First-principles data

Compound & Symmetry & Theory & Result \\
\hline
strontium thioaluminate & I422 & r²SCAN & net magnetic moment 0.00 μB per atom \\
Au2 Rb1 Sb2 Sr1 & P-6m2 & r2SCAN+rVV10 & formation energy -0.72 eV per atom \\